Simulation summary

Q: What does r2SCAN+D3(BJ)-ATM give for the ScHfTaO₆(100) surface (P4₂nm, no. 102) (7.2 Å slab)?
A: The electron affinity (EA) is 4.1 eV.

Q: What does DFT (PBEsol) give for Sc₃Mn₂IrSn₃ (Amm2, no. 38)?
A: The DOS within ~0.4 eV of E_F is 0.708 states/eV per atom, the spin polarisation in the vicinity of the Fermi level is -31.74 % and the largest single-site spin moment (m_max) is 2.887 Bohr magnetons.

Task: estimate the DFT (r2SCAN) result for the InGeTe₂(112̄0) surface (R3̄m, no. 166) (4.3 Å slab).
Answer: surface energy per unit area 0.2 J/m²

Q: What does DFT (PBEsol) give for ScHf₄Zn₅ (P4/mmm, no. 123)?
A: The lowest optical phonon frequency at Γ (imaginary shown as negative) is 52.69 cm⁻¹.